SnIn2Y [P4/mmm, #123] was studied in r²SCAN+rVV10, where its net magnetic moment μ equals 0.00 μ_B/atom.